A neutral Zn vacancy defect (Vac_Zn) in Sr2ZnGa2 in C2/m (supercell of 30 atoms) was studied in HISS, where its DOS within ~0.4 eV of EF equals 0.476 states/eV per atom.
Within HISS, Ti3B3N in Cmcm is found to have a DOS within ~0.4 eV of EF of 0.216 states/eV per atom.
Within r²SCAN+D3(BJ), a neutral Se vacancy (next to 2 Hf and 1 Ta) in HfTaSnSe6 in Cm (27-atom cell) is found to have a DOS within ~0.4 eV of EF of 0.226 states/eV per atom.
Within DFT-PBEsol, Ba3Sr3Ca in P6_3/m is found to have a DOS within ~0.4 eV of EF of 1.510 states/eV per atom, a Hill shear modulus of 6.32 GPa, a Hill-averaged Young's modulus of 15.87 GPa, an elastic modulus C11 of 19.73 GPa, an elastic modulus C12 of 10.96 GPa and an elastic modulus C13 of 2.42 GPa.
Within WC, Au substituting for Pt in LaPtPdIn in P-6m2 (1 in 8) is found to have a DOS within ~0.4 eV of EF of 0.506 states/eV per atom.
A neutral Sr vacancy (next to 6 Ca and 8 Sr) in Sr3Ca4 in I4/mmm (35-atom cell) was studied in DFT-PBEsol, where its DOS within ~0.4 eV of EF equals 1.376 states/eV per atom.
Ti2CoGa3 in P63/mmc was studied in r²SCAN+rVV10, where its DOS within ~0.4 eV of EF equals 0.515 states/eV per atom, its spin polarization near the Fermi level equals 4.78 % and its maximum site-projected spin moment equals 0.983 μB.
Within rev-vdW-DF2, an Ir atom occupying a Pt lattice site (Ir_Pt) (next to 6 Al and 3 Zr) in ZrPtAl in P-62c (1/12 substitution) is found to have a DOS within ~0.4 eV of EF of 0.508 states/eV per atom.
Within r²SCAN+rVV10, Ni at a substitutional site (Ni_V) in V in Im-3m (1/32 substitution) is found to have a DOS within ~0.4 eV of EF of 1.462 states/eV per atom.
Within r²SCAN+SOC, AlB2-type MgB2 is found to have a DOS within ~0.4 eV of EF of 0.213 states/eV per atom.
Within DFT-HSE06, TiTaWMo in F-43m is found to have a DOS within ~0.4 eV of EF of 0.978 states/eV per atom.
A neutral Co vacancy defect (Vac_Co) in MgZrCo4 in F-43m (supercell of 24 atoms) was studied in DFT-r2SCAN, where its DOS within ~0.4 eV of EF equals 0.818 states/eV per atom, its spin polarization near the Fermi level equals -43.14 % and its maximum site-projected spin moment equals 1.675 μB.
Within DFT-PBEsol, Cu3Al in Pmmn is found to have a DOS within ~0.4 eV of EF of 0.312 states/eV per atom.
Within DFT-r2SCAN, a Cu atom occupying a Pd lattice site (Cu_Pd) (next to 4 Mn and 8 Pt) in MnPt4Pd3 in C2/m (1/12 substitution) is found to have a DOS within ~0.4 eV of EF of 1.063 states/eV per atom, a spin polarization near the Fermi level of 4.49 %, a M_tot per cell of 21.78 μB and a maximum site-projected spin moment of 4.130 μB.
Within DFT-PBEsol, a neutral Ni vacancy defect (Vac_Ni) (10-fold site) in YTa2Ni9 in R-3m (supercell of 36 atoms) is found to have a DOS within ~0.4 eV of EF of 1.024 states/eV per atom.
A neutral Ir vacancy defect (Vac_Ir) in ScTiIrCo in F-43m (supercell of 32 atoms) was studied in DFT (LDA), where its DOS within ~0.4 eV of EF equals 0.797 states/eV per atom, its spin polarization near the Fermi level equals 2.25 %, its M_tot per cell equals 1.669 μB and its maximum site-projected spin moment equals 0.619 μB.
Within BEEF-vdW, a neutral Ga interstitial (Ga_i) in Ba2In5Ga3 in P-4m2 (supercell of 30 atoms) is found to have a DOS within ~0.4 eV of EF of 0.353 states/eV per atom.
LaZnGe in Cmcm was studied in DFT-HSE06, where its DOS within ~0.4 eV of EF equals 0.503 states/eV per atom.
A La atom occupying a Ba lattice site (La_Ba) (site 2 of 2) in 6H-BaFeO3 (1/6 substitution) was studied in DFT-PBEsol, where its DOS within ~0.4 eV of EF equals 0.291 states/eV per atom, its spin polarization near the Fermi level equals -75.78 %, its M_tot per cell equals 19 μB and its maximum site-projected spin moment equals 3.362 μB.
Within HSE12s, a Li atom occupying a Si lattice site (Li_Si) in BaSi2 in P6/mmm (1/24 substitution) is found to have a DOS within ~0.4 eV of EF of 0.379 states/eV per atom.
A W atom occupying a Nb lattice site (W_Nb) in Cr2TaNbC4 in R-3m (1/4 substitution) was studied in DFT-r2SCAN, where its DOS within ~0.4 eV of EF equals 0.354 states/eV per atom, its spin polarization near the Fermi level equals 22.63 % and its maximum site-projected spin moment equals 2.369 μB.
Within rev-vdW-DF2, LaIrGe2Si in I4mm is found to have a DOS within ~0.4 eV of EF of 0.313 states/eV per atom.
Pt4NiAl4Co in Amm2 was studied in DFT-PBEsol, where its DOS within ~0.4 eV of EF equals 0.523 states/eV per atom, its spin polarization near the Fermi level equals -12.89 %, its Hill shear modulus equals 84.89 GPa, its Hill-averaged Young's modulus equals 224.0 GPa, its maximum phonon frequency at Γ (simulation cell) equals 364.3 1/cm and its maximum site-projected spin moment equals 0.188 μB.
Within DFT-PBEsol, ZrAgSn2 in P4/mmm is found to have a DOS within ~0.4 eV of EF of 0.514 states/eV per atom.
Within vdW-DF2, a neutral Zn vacancy defect (Vac_Zn) (8-fold site) in Mg5CuZn4 in P4/mmm (supercell of 40 atoms) is found to have a DOS within ~0.4 eV of EF of 0.317 states/eV per atom.
SmAu2Si2 in I4/mmm was studied in DFT-PBEsol, where its DOS within ~0.4 eV of EF equals 1.710 states/eV per atom, its spin polarization near the Fermi level equals 83.50 % and its maximum site-projected spin moment equals 5.567 μB.
Within vdW-DF, Mn2Fe3Ni5 in P2/m (remark: doubtful: the cells may be in different spin or electronic states, so their differences needn't come from the stated change) is found to have a DOS within ~0.4 eV of EF of 1.069 states/eV per atom.
Within HISS, an Au atom occupying a Pd lattice site (Au_Pd) in VPdNi4 in F-43m (1/4 substitution) is found to have a DOS within ~0.4 eV of EF of 0.542 states/eV per atom.
Within vdW-DF3-opt2, a neutral Hf vacancy defect (Vac_Hf) in Hf2TiNi4Ge4 in Immm (supercell of 33 atoms) is found to have a DOS within ~0.4 eV of EF of 0.560 states/eV per atom.
Within r²SCAN-L, a neutral Nb vacancy (3-fold site) in Nb5B2As in Fmmm (32-atom cell) is found to have a DOS within ~0.4 eV of EF of 0.402 states/eV per atom.
Within DFT-HSE06, a Sc atom occupying a Nb lattice site (Sc_Nb) in NbAu2 in P6/mmm (1/9 substitution) is found to have a DOS within ~0.4 eV of EF of 0.255 states/eV per atom.
FePtAu4 in C2/m was studied in DFT-r2SCAN, where its DOS within ~0.4 eV of EF equals 0.523 states/eV per atom, its spin polarization near the Fermi level equals -41.75 % and its maximum site-projected spin moment equals 3.324 μB.